Relaxed structures from a DFT study of the Al vacancy at the perfect basal screw dislocation in AlN (P63mc)

They can include metastable forms and reference structures, such as a clean host or a free molecule. Learned potentials proposed many of the starting structures, and made any amorphous part.

The defect in the perfect supercell (Al287N288, net moment 3 μB), relaxed in r2SCAN:
575
Lattice="16.144 -14.9349 0 16.144 14.9349 0 0 0 12.4276" pbc="T T T"
N 17.938 -12.87 0
Al 14.344 -12.449 0
N 14.346 -10.554 0
N 19.744 -10.558 0
Al 12.552 -9.969 0
Al 17.938 -9.995 0
N 12.554 -8.07 0
N 17.938 -8.084 0
N 23.32 -8.071 0
Al 8.967 -7.483 0
Al 14.349 -7.483 0
Al 19.73 -7.487 0
N 8.968 -5.583 0
N 14.349 -5.583 0
N 19.731 -5.586 0
N 25.113 -5.583 0
Al 7.173 -4.994 0
Al 12.556 -4.994 0
Al 17.938 -4.996 0
Al 23.32 -4.994 0
N 7.171 -3.093 0
N 12.556 -3.094 0
N 17.938 -3.096 0
N 23.319 -3.094 0
N 28.698 -3.095 0
Al 3.579 -2.527 0
Al 8.966 -2.504 0
Al 14.35 -2.506 0
Al 19.731 -2.506 0
Al 25.112 -2.505 0
N 3.785 -0.661 0
N 8.967 -0.604 0
N 14.35 -0.606 0
N 19.731 -0.606 0
N 25.11 -0.605 0
N 30.478 -0.605 0
Al 7.171 -0.016 0
Al 12.557 -0.017 0
Al 17.937 -0.017 0
Al 23.317 -0.017 0
Al 28.687 -0.014 0
N 7.176 1.886 0
N 12.557 1.883 0
N 17.937 1.882 0
N 23.317 1.883 0
N 28.696 1.887 0
Al 3.609 2.462 0
Al 8.971 2.473 0
Al 14.35 2.472 0
Al 19.731 2.471 0
Al 25.11 2.473 0
N 8.971 4.373 0
N 14.35 4.372 0
N 19.731 4.371 0
N 25.112 4.373 0
Al 7.178 4.965 0
Al 12.556 4.961 0
Al 17.937 4.959 0
Al 23.318 4.961 0
N 12.555 6.86 0
N 17.937 6.859 0
N 23.319 6.86 0
Al 14.349 7.446 0
Al 19.732 7.446 0
Al 8.97 7.452 0
N 14.348 9.344 0
N 19.732 9.346 0
Al 12.556 9.94 0
Al 17.938 9.928 0
N 17.938 11.832 0
Al 14.349 12.426 0
Al 31.358 0.007 1.541
N 15.244 11.828 1.55
Al 17.045 12.408 1.545
N 15.233 -13.041 1.554
Al 17.03 -12.473 1.57
N 11.657 -10.56 1.554
N 17.034 -10.559 1.563
Al 15.243 -9.97 1.555
Al 20.632 -9.969 1.554
N 9.864 -8.072 1.553
N 15.245 -8.071 1.554
N 20.63 -8.07 1.554
Al 11.658 -7.482 1.554
Al 17.041 -7.488 1.551
Al 22.423 -7.482 1.553
N 6.279 -5.587 1.553
N 11.658 -5.582 1.553
N 17.041 -5.586 1.552
N 22.423 -5.582 1.553
Al 9.864 -4.994 1.553
Al 15.247 -4.996 1.553
Al 20.628 -4.995 1.553
Al 26.01 -4.994 1.553
N 4.483 -3.107 1.558
N 9.865 -3.094 1.553
N 15.247 -3.096 1.553
N 20.628 -3.095 1.553
N 26.009 -3.094 1.553
Al 6.273 -2.505 1.554
Al 11.659 -2.505 1.553
Al 17.041 -2.506 1.553
Al 22.422 -2.506 1.553
Al 27.803 -2.506 1.554
N 6.285 -0.603 1.562
N 11.66 -0.606 1.553
N 17.041 -0.606 1.553
N 22.421 -0.606 1.553
N 27.797 -0.605 1.554
Al 4.491 0.007 1.586
Al 9.866 -0.016 1.553
Al 15.247 -0.017 1.553
Al 20.627 -0.017 1.553
Al 26.005 -0.016 1.554
N 4.493 1.894 1.563
N 9.867 1.884 1.553
N 15.247 1.883 1.553
N 20.627 1.883 1.553
N 26.006 1.884 1.553
Al 6.287 2.478 1.556
Al 11.661 2.472 1.553
Al 17.041 2.471 1.553
Al 22.421 2.472 1.553
Al 27.799 2.476 1.554
N 6.283 4.377 1.555
N 11.66 4.372 1.554
N 17.041 4.371 1.553
N 22.422 4.372 1.553
Al 9.867 4.963 1.553
Al 15.247 4.96 1.554
Al 20.628 4.96 1.553
Al 26.007 4.963 1.553
N 9.866 6.863 1.553
N 15.247 6.859 1.554
N 20.628 6.859 1.553
Al 17.041 7.447 1.554
Al 22.422 7.449 1.553
Al 11.66 7.451 1.553
N 17.04 9.346 1.554
N 11.66 9.351 1.554
Al 15.245 9.932 1.553
Al 20.629 9.932 1.556
N 0.798 -0.66 1.722
N 17.944 -13.041 3.117
Al 14.343 -12.457 3.111
N 14.346 -10.559 3.109
N 19.733 -10.553 3.109
Al 12.553 -9.97 3.108
Al 17.938 -9.97 3.109
N 12.555 -8.071 3.107
N 17.938 -8.07 3.108
N 23.321 -8.07 3.107
Al 8.968 -7.483 3.107
Al 14.349 -7.482 3.107
Al 19.732 -7.482 3.107
N 8.968 -5.583 3.107
N 14.349 -5.583 3.107
N 19.732 -5.583 3.107
N 25.113 -5.583 3.107
Al 7.175 -4.995 3.107
Al 12.556 -4.994 3.107
Al 17.937 -4.996 3.106
Al 23.32 -4.994 3.107
N 7.175 -3.095 3.106
N 12.556 -3.094 3.106
N 17.937 -3.095 3.106
N 23.319 -3.094 3.107
N 28.701 -3.094 3.106
Al 3.588 -2.509 3.107
Al 8.968 -2.506 3.107
Al 14.35 -2.506 3.106
Al 19.731 -2.506 3.106
Al 25.112 -2.505 3.107
N 3.596 -0.605 3.118
N 8.973 -0.605 3.108
N 14.35 -0.606 3.106
N 19.731 -0.606 3.107
N 25.11 -0.605 3.108
N 30.483 -0.603 3.108
Al 1.821 0.007 3.125
Al 7.183 -0.014 3.112
Al 12.557 -0.017 3.106
Al 17.937 -0.017 3.107
Al 23.317 -0.017 3.107
Al 28.691 -0.014 3.109
N 7.18 1.886 3.109
N 12.557 1.883 3.107
N 17.937 1.882 3.107
N 23.317 1.883 3.107
N 28.695 1.886 3.108
Al 3.591 2.487 3.11
Al 8.973 2.475 3.108
Al 14.351 2.472 3.107
Al 19.731 2.471 3.107
Al 25.11 2.473 3.107
N 8.971 4.374 3.107
N 14.35 4.372 3.107
N 19.731 4.371 3.107
N 25.111 4.373 3.107
Al 7.178 4.966 3.108
Al 12.557 4.962 3.107
Al 17.937 4.96 3.107
Al 23.318 4.961 3.107
N 12.556 6.861 3.107
N 17.937 6.859 3.107
N 23.319 6.861 3.107
Al 14.35 7.449 3.108
Al 19.732 7.446 3.108
Al 8.97 7.453 3.107
N 14.35 9.348 3.108
N 19.733 9.344 3.109
Al 12.557 9.941 3.107
Al 17.94 9.932 3.109
N 17.943 11.828 3.108
Al 14.352 12.43 3.103
N 15.247 -13.049 4.66
Al 17.04 -12.456 4.665
N 11.657 -10.561 4.661
N 17.04 -10.558 4.663
Al 15.245 -9.97 4.661
Al 20.631 -9.967 4.662
N 9.865 -8.072 4.66
N 15.246 -8.071 4.66
N 20.63 -8.069 4.661
Al 11.658 -7.483 4.66
Al 17.04 -7.481 4.66
Al 22.424 -7.481 4.66
N 6.278 -5.585 4.66
N 11.659 -5.583 4.66
N 17.04 -5.582 4.66
N 22.423 -5.582 4.66
Al 9.865 -4.994 4.66
Al 15.246 -4.994 4.66
Al 20.628 -4.994 4.66
Al 26.011 -4.994 4.66
N 4.486 -3.095 4.661
N 9.866 -3.095 4.66
N 15.247 -3.094 4.66
N 20.628 -3.094 4.66
N 26.01 -3.094 4.66
Al 6.279 -2.506 4.66
Al 11.66 -2.505 4.66
Al 17.041 -2.506 4.66
Al 22.422 -2.505 4.66
Al 27.804 -2.505 4.66
N 0.902 -0.604 4.666
N 6.284 -0.605 4.663
N 11.662 -0.606 4.66
N 17.041 -0.606 4.66
N 22.421 -0.606 4.66
N 27.8 -0.605 4.662
Al 4.493 -0.013 4.667
Al 9.87 -0.016 4.661
Al 15.247 -0.017 4.66
Al 20.627 -0.017 4.66
Al 26.007 -0.016 4.661
Al 31.393 -0.016 4.657
N 4.488 1.888 4.661
N 9.868 1.884 4.661
N 15.247 1.882 4.66
N 20.627 1.882 4.66
N 26.007 1.884 4.661
Al 6.282 2.477 4.661
Al 11.662 2.473 4.66
Al 17.041 2.471 4.66
Al 22.421 2.472 4.66
Al 27.8 2.474 4.662
N 6.28 4.376 4.661
N 11.661 4.373 4.66
N 17.041 4.371 4.66
N 22.421 4.371 4.66
Al 9.868 4.964 4.66
Al 15.247 4.96 4.66
Al 20.628 4.96 4.661
Al 26.008 4.963 4.66
N 9.867 6.863 4.66
N 15.247 6.86 4.661
N 20.629 6.859 4.661
Al 17.04 7.449 4.661
Al 11.661 7.452 4.66
Al 22.422 7.45 4.66
N 17.04 9.348 4.661
N 11.66 9.352 4.66
Al 15.248 9.941 4.66
Al 20.629 9.939 4.66
N 15.249 11.842 4.658
Al 17.044 12.43 4.656
N 17.941 -13.047 6.214
Al 14.349 -12.462 6.214
N 14.348 -10.561 6.214
N 19.733 -10.557 6.214
Al 12.555 -9.972 6.214
Al 17.938 -9.968 6.214
N 12.555 -8.072 6.214
N 17.938 -8.069 6.214
N 23.321 -8.07 6.214
Al 8.968 -7.483 6.214
Al 14.349 -7.482 6.214
Al 19.732 -7.48 6.214
N 8.969 -5.584 6.214
N 14.349 -5.582 6.214
N 19.731 -5.581 6.214
N 25.113 -5.582 6.214
Al 7.175 -4.995 6.214
Al 12.556 -4.994 6.214
Al 17.937 -4.994 6.214
Al 23.32 -4.993 6.214
N 7.176 -3.095 6.214
N 12.556 -3.094 6.214
N 17.937 -3.094 6.214
N 23.319 -3.094 6.214
N 28.702 -3.093 6.214
Al 3.588 -2.506 6.214
Al 8.97 -2.506 6.214
Al 14.35 -2.506 6.214
Al 19.731 -2.506 6.214
Al 25.113 -2.505 6.214
N 3.592 -0.604 6.214
N 8.973 -0.605 6.214
N 14.351 -0.606 6.214
N 19.731 -0.606 6.214
N 25.11 -0.605 6.214
N 30.496 -0.603 6.214
Al 1.8 -0.012 6.214
Al 7.181 -0.015 6.214
Al 12.558 -0.017 6.214
Al 17.937 -0.018 6.214
Al 23.317 -0.017 6.214
Al 28.701 -0.016 6.214
N 7.179 1.886 6.214
N 12.558 1.883 6.214
N 17.937 1.882 6.214
N 23.317 1.883 6.214
N 28.699 1.885 6.214
Al 3.59 2.478 6.214
Al 8.972 2.475 6.214
Al 14.351 2.472 6.214
Al 19.731 2.471 6.214
Al 25.11 2.473 6.214
N 8.971 4.374 6.214
N 14.351 4.371 6.214
N 19.731 4.37 6.214
N 25.111 4.373 6.214
Al 7.178 4.965 6.214
Al 12.558 4.962 6.214
Al 17.938 4.96 6.214
Al 23.318 4.962 6.214
N 12.557 6.862 6.214
N 17.938 6.859 6.214
N 23.319 6.861 6.214
Al 19.731 7.449 6.214
Al 8.97 7.453 6.214
Al 14.351 7.452 6.214
N 19.732 9.349 6.214
N 14.351 9.352 6.214
Al 12.558 9.941 6.214
Al 17.938 9.94 6.214
N 17.939 11.84 6.214
Al 14.353 12.431 6.214
N 15.247 -13.049 7.768
Al 17.04 -12.456 7.762
N 11.657 -10.561 7.766
N 17.04 -10.558 7.764
Al 15.245 -9.97 7.766
Al 20.631 -9.967 7.766
N 9.865 -8.072 7.767
N 15.246 -8.071 7.767
N 20.63 -8.069 7.766
Al 11.658 -7.482 7.767
Al 17.04 -7.481 7.767
Al 22.424 -7.481 7.767
N 6.278 -5.585 7.767
N 11.659 -5.583 7.767
N 17.04 -5.582 7.767
N 22.423 -5.582 7.767
Al 9.865 -4.994 7.767
Al 15.246 -4.994 7.767
Al 20.628 -4.994 7.767
Al 26.011 -4.994 7.767
N 4.486 -3.095 7.766
N 9.866 -3.094 7.767
N 15.247 -3.094 7.767
N 20.628 -3.094 7.767
N 26.01 -3.094 7.767
Al 6.279 -2.506 7.767
Al 11.66 -2.505 7.767
Al 17.041 -2.506 7.767
Al 22.422 -2.505 7.767
Al 27.804 -2.505 7.767
N 0.902 -0.604 7.761
N 6.284 -0.605 7.764
N 11.662 -0.606 7.767
N 17.041 -0.606 7.767
N 22.421 -0.606 7.767
N 27.8 -0.605 7.765
Al 4.493 -0.013 7.76
Al 9.87 -0.016 7.766
Al 15.247 -0.017 7.767
Al 20.627 -0.017 7.767
Al 26.007 -0.016 7.766
Al 31.393 -0.016 7.771
N 4.488 1.888 7.766
N 9.869 1.884 7.766
N 15.247 1.882 7.767
N 20.627 1.882 7.767
N 26.007 1.884 7.766
Al 6.282 2.477 7.766
Al 11.662 2.473 7.767
Al 17.041 2.471 7.767
Al 22.421 2.472 7.767
Al 27.8 2.475 7.766
N 6.28 4.376 7.766
N 11.661 4.373 7.767
N 17.041 4.371 7.767
N 22.421 4.371 7.767
Al 9.868 4.964 7.767
Al 15.247 4.96 7.767
Al 20.628 4.96 7.766
Al 26.008 4.963 7.767
N 9.867 6.863 7.767
N 15.247 6.86 7.766
N 20.628 6.859 7.766
Al 17.04 7.449 7.766
Al 11.661 7.452 7.767
Al 22.422 7.45 7.767
N 17.04 9.348 7.766
N 11.66 9.352 7.767
Al 15.248 9.941 7.768
Al 20.629 9.939 7.767
N 15.249 11.842 7.769
Al 17.044 12.43 7.771
N 17.944 -13.041 9.31
Al 14.343 -12.457 9.316
N 14.346 -10.559 9.318
N 19.733 -10.553 9.318
Al 12.553 -9.97 9.32
Al 17.938 -9.969 9.318
N 12.555 -8.071 9.32
N 17.938 -8.07 9.319
N 23.321 -8.07 9.32
Al 8.968 -7.483 9.32
Al 14.349 -7.482 9.32
Al 19.732 -7.482 9.32
N 8.968 -5.583 9.32
N 14.349 -5.583 9.32
N 19.732 -5.583 9.32
N 25.113 -5.583 9.32
Al 7.175 -4.995 9.321
Al 12.556 -4.994 9.321
Al 17.937 -4.995 9.321
Al 23.32 -4.994 9.32
N 7.175 -3.095 9.321
N 12.556 -3.094 9.321
N 17.937 -3.095 9.321
N 23.319 -3.094 9.32
N 28.701 -3.094 9.321
Al 3.588 -2.509 9.321
Al 8.968 -2.506 9.321
Al 14.35 -2.506 9.321
Al 19.731 -2.506 9.321
Al 25.112 -2.505 9.32
N 3.596 -0.605 9.309
N 8.973 -0.605 9.319
N 14.35 -0.606 9.321
N 19.731 -0.606 9.321
N 25.11 -0.605 9.32
N 30.483 -0.603 9.319
Al 1.82 0.007 9.302
Al 7.183 -0.014 9.315
Al 12.557 -0.017 9.321
Al 17.937 -0.017 9.321
Al 23.317 -0.017 9.32
Al 28.691 -0.014 9.319
N 7.18 1.886 9.318
N 12.557 1.883 9.321
N 17.937 1.882 9.321
N 23.317 1.883 9.32
N 28.695 1.886 9.319
Al 3.591 2.487 9.317
Al 8.973 2.475 9.319
Al 14.351 2.472 9.32
Al 19.731 2.471 9.32
Al 25.11 2.473 9.32
N 8.971 4.374 9.32
N 14.35 4.371 9.32
N 19.731 4.371 9.32
N 25.111 4.373 9.32
Al 7.178 4.966 9.319
Al 12.557 4.962 9.32
Al 17.937 4.96 9.32
Al 23.318 4.961 9.32
N 12.556 6.861 9.32
N 17.937 6.859 9.32
N 23.319 6.861 9.32
Al 14.35 7.449 9.319
Al 19.732 7.446 9.319
Al 8.97 7.453 9.32
N 14.35 9.348 9.319
N 19.733 9.344 9.319
Al 12.557 9.941 9.32
Al 17.939 9.932 9.318
N 17.943 11.828 9.319
Al 14.352 12.43 9.325
N 0.798 -0.661 10.706
Al 4.491 0.007 10.841
N 15.233 -13.041 10.873
Al 17.03 -12.472 10.857
N 11.657 -10.56 10.874
N 17.034 -10.558 10.864
Al 15.243 -9.97 10.872
Al 20.632 -9.969 10.873
N 9.864 -8.072 10.874
N 15.245 -8.071 10.873
N 20.63 -8.07 10.873
Al 11.658 -7.482 10.874
Al 17.041 -7.488 10.876
Al 22.423 -7.482 10.874
N 6.279 -5.587 10.874
N 11.658 -5.582 10.874
N 17.041 -5.586 10.875
N 22.423 -5.582 10.874
Al 9.864 -4.994 10.874
Al 15.247 -4.996 10.874
Al 20.628 -4.995 10.874
Al 26.01 -4.994 10.874
N 4.483 -3.107 10.87
N 9.865 -3.094 10.875
N 15.247 -3.095 10.874
N 20.628 -3.095 10.874
N 26.009 -3.094 10.874
Al 6.273 -2.505 10.873
Al 11.659 -2.505 10.874
Al 17.041 -2.506 10.874
Al 22.422 -2.506 10.874
Al 27.802 -2.506 10.874
N 6.285 -0.603 10.865
N 11.66 -0.606 10.874
N 17.041 -0.606 10.874
N 22.421 -0.606 10.874
N 27.797 -0.605 10.873
Al 9.866 -0.016 10.875
Al 15.247 -0.017 10.874
Al 20.627 -0.017 10.874
Al 26.005 -0.016 10.873
Al 31.358 0.007 10.886
N 4.493 1.894 10.864
N 9.867 1.884 10.874
N 15.247 1.883 10.874
N 20.627 1.883 10.874
N 26.006 1.884 10.874
Al 6.287 2.478 10.871
Al 11.661 2.472 10.874
Al 17.041 2.471 10.874
Al 22.421 2.472 10.874
Al 27.799 2.476 10.873
N 6.283 4.377 10.873
N 11.66 4.372 10.874
N 17.041 4.371 10.874
N 22.422 4.372 10.874
Al 9.867 4.963 10.874
Al 15.247 4.96 10.874
Al 20.628 4.96 10.874
Al 26.007 4.963 10.874
N 9.866 6.863 10.874
N 15.246 6.859 10.873
N 20.628 6.859 10.874
Al 17.04 7.446 10.873
Al 22.422 7.449 10.874
Al 11.66 7.451 10.874
N 17.04 9.346 10.873
N 11.66 9.351 10.874
Al 15.244 9.933 10.874
Al 20.629 9.932 10.872
N 15.243 11.828 10.877
Al 17.045 12.408 10.882
